Calculated properties

DFT-HSE06 run on tetragonal Fe2Co (I4/mmm, No. 139) (remark: without LO-TO splitting) finished: highest-frequency Γ mode without LO–TO splitting = 319 1/cm
DFT-PBEsol run on orthorhombic CoSi (cobalt monosilicide) (Immm, No. 71), +1.12% shear deformation between [010] and [001] finished: lowest Γ-point phonon frequency excluding acoustic modes (imaginary reported as negative) = 173.4 1/cm